| Compound | Symmetry | Theory | Remark | r2SCAN adsorption energy of Cl relative to that of OH [eV] |
|---|---|---|---|---|
| Mg₂Cu | #70 | DFT (r2SCAN) | −0.15 eV and −0.48 eV on other faces | -0.174 |
| MgRuB | Fddd | DFT (r2SCAN) | - | -0.166 |